Computed values

When trisilylamine adsorbed on Ir(111), with a quarter layer of O in fcc hollows (2×2) (molecular adsorbate, areal density 0.98 nm⁻²) is calculated with r²SCAN+rVV10 (remark: at best metastable, as a reacted form is lower in r2SCAN+rVV10), the minimum N-Ir distance between adsorbate N and surface Ir is 2.37 angstrom, the largest Δd(Si-N) on adsorption is 0.079 angstrom and the largest Δd(Si-H) on adsorption is -0.010 angstrom.